Calculated properties

bare TiN(100), reaction MoCl5 → MoCl4* + Cl* at a full inhibitor layer of phenylphosphonic acid (bound by PhPO3H2 → PC6H6O3* + ½ H2; 4.5 per nm²), less one molecule per cell,, 1.78 nm² cell
functional: rev-vdW-DF2//r2SCAN+rVV10
remark: not checked against measurements; from a constrained structure, not a true saddle; the top may be a constrained point on the way into the layer
apparent activation energy relative to the separated reactants: -0.88 eV
ΔE_TS, inhibited minus uninhibited surface, each at its best site: 3.95 eV